Calculated properties

Nb3MoSe2Te6 (P3m1), -1.5% uniaxial strain along [1-100], other dimensions held by LDA → density of states within about 0.4 eV of the Fermi level 0.682 states/eV per atom
Cs3K2AuBi2 (R-3m) by r²SCAN → electron effective mass 0.18 m_e